DFT results

rhombohedral GeTe, Er at the Ge position; DD-RSH-CAM + a hydrogenic model with r²SCAN's band mass (remark: spin-orbit coupling matters here, and is left out; this method missed its lab check; 4f levels left out); (0/+) defect level above the top of the valence band 0.55 eV; (0/+) defect level below the bottom of the conduction band 0.00 eV